ordered Mg0.5Cd0.5Ag [Fm-3m]
functional: r2SCAN
transport spin polarization (negative if minority spins dominate): 0.00 %
lowest plasma frequency ωp along any direction: 8.73 eV
maximum plasma frequency over all directions: 8.73 eV
ρ0λ: 9.4 10⁻¹⁶ Ω m²
resistivity times electron mean free path along the axis where the product is smallest: 9.4 10⁻¹⁶ Ω m²
resistivity–mean free path product along the least favorable axis: 9.4 10⁻¹⁶ Ω m²

NbAl3 [Pm-3m]
functional: r²SCAN+rVV10
transport spin polarization (negative if minority spins dominate): 0.00 %
vF (rms): 6.31 10⁵ m/s
lowest plasma frequency ωp along any direction: 5.76 eV
ρ0λ: 9.9 10⁻¹⁶ Ω m²
resistivity times electron mean free path along the axis where the product is smallest: 9.9 10⁻¹⁶ Ω m²
resistivity–mean free path product along the least favorable axis: 9.9 10⁻¹⁶ Ω m²

Ti5Re4Al [P4/mmm]
functional: r2SCAN
transport spin polarization (negative if minority spins dominate): 0.00 %
lowest plasma frequency ωp along any direction: 2.98 eV
maximum plasma frequency over all directions: 5.50 eV
ρ0λ: 11.0 10⁻¹⁶ Ω m²
resistivity times electron mean free path along the axis where the product is smallest: 8.3 10⁻¹⁶ Ω m²
resistivity–mean free path product along the least favorable axis: 29.5 10⁻¹⁶ Ω m²

HfCd [P4/nmm]
functional: r²SCAN+rVV10
transport spin polarization (negative if minority spins dominate): 0.00 %
vF (rms): 5.76 10⁵ m/s
lowest plasma frequency ωp along any direction: 4.14 eV
ρ0λ: 15.2 10⁻¹⁶ Ω m²
resistivity times electron mean free path along the axis where the product is smallest: 14.0 10⁻¹⁶ Ω m²
resistivity–mean free path product along the least favorable axis: 18.5 10⁻¹⁶ Ω m²

FeCoAs [P-62m]
functional: r2SCAN
transport spin polarization (negative if minority spins dominate): 0.00 %
lowest plasma frequency ωp along any direction: 0.89 eV
maximum plasma frequency over all directions: 1.19 eV
ρ0λ: 70.5 10⁻¹⁶ Ω m²
resistivity times electron mean free path along the axis where the product is smallest: 61.2 10⁻¹⁶ Ω m²
resistivity–mean free path product along the least favorable axis: 101.8 10⁻¹⁶ Ω m²

Li3Sr3Zn [Imm2]
functional: r2SCAN
transport spin polarization (negative if minority spins dominate): 0.00 %
lowest plasma frequency ωp along any direction: 3.11 eV
maximum plasma frequency over all directions: 3.74 eV
ρ0λ: 21.7 10⁻¹⁶ Ω m²
resistivity times electron mean free path along the axis where the product is smallest: 18.4 10⁻¹⁶ Ω m²
resistivity–mean free path product along the least favorable axis: 25.0 10⁻¹⁶ Ω m²

NiRh2Se4 [C2/m]
functional: r²SCAN+rVV10
transport spin polarization (negative if minority spins dominate): 0.00 %
vF (rms): 2.16 10⁵ m/s
lowest plasma frequency ωp along any direction: 1.55 eV
ρ0λ: 42.4 10⁻¹⁶ Ω m²
resistivity times electron mean free path along the axis where the product is smallest: 36.2 10⁻¹⁶ Ω m²
resistivity–mean free path product along the least favorable axis: 48.7 10⁻¹⁶ Ω m²

Y4CN [C2/m]
functional: r2SCAN
transport spin polarization (negative if minority spins dominate): 0.00 %
lowest plasma frequency ωp along any direction: 1.52 eV
maximum plasma frequency over all directions: 3.22 eV
ρ0λ: 23.1 10⁻¹⁶ Ω m²
resistivity times electron mean free path along the axis where the product is smallest: 17.2 10⁻¹⁶ Ω m²
resistivity–mean free path product along the least favorable axis: 72.9 10⁻¹⁶ Ω m²

TcRu3 [P63/mmc]
functional: r2SCAN
transport spin polarization (negative if minority spins dominate): 0.00 %
lowest plasma frequency ωp along any direction: 6.04 eV
maximum plasma frequency over all directions: 6.97 eV
ρ0λ: 7.4 10⁻¹⁶ Ω m²
resistivity times electron mean free path along the axis where the product is smallest: 6.0 10⁻¹⁶ Ω m²
resistivity–mean free path product along the least favorable axis: 8.3 10⁻¹⁶ Ω m²

SrCuSn2 [Cmcm]
functional: r2SCAN
transport spin polarization (negative if minority spins dominate): 0.00 %
lowest plasma frequency ωp along any direction: 2.32 eV
maximum plasma frequency over all directions: 5.48 eV
ρ0λ: 19.5 10⁻¹⁶ Ω m²
resistivity times electron mean free path along the axis where the product is smallest: 14.3 10⁻¹⁶ Ω m²
resistivity–mean free path product along the least favorable axis: 56.2 10⁻¹⁶ Ω m²

γ′-Cu3Al
functional: r2SCAN
transport spin polarization (negative if minority spins dominate): 0.00 %
lowest plasma frequency ωp along any direction: 7.36 eV
maximum plasma frequency over all directions: 8.94 eV
ρ0λ: 7.9 10⁻¹⁶ Ω m²
resistivity times electron mean free path along the axis where the product is smallest: 6.8 10⁻¹⁶ Ω m²
resistivity–mean free path product along the least favorable axis: 9.2 10⁻¹⁶ Ω m²

Ca2InN [Cmcm]
functional: r2SCAN
transport spin polarization (negative if minority spins dominate): 0.00 %
lowest plasma frequency ωp along any direction: 0.54 eV
maximum plasma frequency over all directions: 3.89 eV
ρ0λ: 33.3 10⁻¹⁶ Ω m²
resistivity times electron mean free path along the axis where the product is smallest: 17.2 10⁻¹⁶ Ω m²
resistivity–mean free path product along the least favorable axis: 492.0 10⁻¹⁶ Ω m²